{"formula": "NaPN₂", "sg": "I4̄2d, No. 122", "case": "using the CuPN₂ cell parameters", "xc": "r2SCAN", "lowest optical phonon at the zone centre (negative if imaginary) [cm⁻¹]": 182.6, "mean electronic relative permittivity": 3.721, "long-wavelength refractive index (mean over directions)": 1.929, "birefringence (extraordinary less ordinary index)": 0.099}
{"formula": "YLa₂Sc", "sg": "P4/mmm, No. 123", "xc": "HSE06", "remark": "doubtful: the cell is unstable against strain in DFT", "shear modulus (Hill average) [GPa]": 24.32, "Young's modulus (Hill average) [GPa]": 59.51, "elastic constant C11 [GPa]": 81.60, "elastic constant C12 [GPa]": -2.10, "elastic constant C13 [GPa]": 28.43, "elastic constant C33 [GPa]": 50.38}
{"formula": "Pt₂Ta₂Sr", "sg": "I4/mmm, No. 139", "xc": "PBEsol", "density of states within about 0.2 eV of the Fermi level [states/eV per atom]": 0.784, "shear modulus (Hill average) [GPa]": 48.00, "Young's modulus (Hill average) [GPa]": 127.7, "elastic constant C11 [GPa]": 204.6, "elastic constant C12 [GPa]": 78.81, "elastic constant C13 [GPa]": 103.0}
{"formula": "cubic CaF₂", "case": "biaxially strained by +3% in the (110) plane, cell otherwise fixed", "xc": "PBEsol", "energy relative to the unstrained cell [meV/atom]": 13.63, "mean in-plane stress, positive in tension [GPa]": 5.094}
{"formula": "CaSWO6", "sg": "P3", "xc": "optB88-vdW", "volume [Å³/atom]": 13}
{"formula": "GaZn₂Rh", "sg": "P4/mmm, No. 123", "xc": "PBEsol", "energy of formation [eV/atom]": -0.3}
{"formula": "Hf₅BN₄", "sg": "I4/m, No. 87", "case": "P = 3 GPa", "xc": "PBEsol", "remark": "without LO-TO splitting", "top optical phonon [cm-1]": 690}
{"formula": "ReO3-type WO₃", "case": "biaxially strained by +3.6% in the (111) plane", "xc": "PBEsol", "remark": "without LO-TO splitting", "top optical phonon [cm-1]": 573}
{"formula": "SnInNb₆", "sg": "Pm3̄, No. 200", "case": "uniaxial strain ε = -2% along [001]", "xc": "PBEsol", "remark": "doubtful", "energy relative to the unstrained cell [meV/atom]": 4.316}
{"formula": "Ni₃Pt₃Ge₂Si", "sg": "P6̄2m, No. 189", "xc": "PBEsol+DMFT", "largest lasting moment of a d shell in the paramagnet [μB]": 0.020, "largest instantaneous moment of a d shell [μB]": 0.961, "mass enhancement of the quasiparticles": 1.110}
{"formula": "Tl₂Ba₂O₅", "sg": "Ima2, No. 46", "case": "biaxially strained by +2.4% in the (001) plane", "xc": "r2SCAN", "energy relative to the unstrained cell [meV/atom]": 9.042, "mean in-plane stress, positive in tension [GPa]": 3.236}
{"formula": "Cu₃Te₂", "sg": "P4mm, No. 99", "xc": "HSE06", "volume [Å³/atom]": 20}
{"formula": "BiLu₃O₃", "sg": "C2/m, No. 12", "xc": "r2SCAN+D3(BJ)-ATM", "energy of formation [eV/atom]": -3.0}
{"formula": "AlAuLaSi₂", "sg": "I4mm, No. 107", "xc": "r2SCAN", "energy of formation [eV/atom]": -0.6}
{"formula": "Ti₄BO", "sg": "P2/m, No. 10", "xc": "r2SCAN", "density of states within about 0.2 eV of the Fermi level [states/eV per atom]": 0.771}
{"formula": "Sc2Hf2O7", "sg": "C2/m", "case": "on the lattice of In2Hf2O7", "xc": "G0W0+BSE", "binding energy of the lowest direct exciton [eV]": 0.994, "energy of the lowest bright exciton [eV]": 5.515, "refractive index at 589 nm with excitons": 2.024}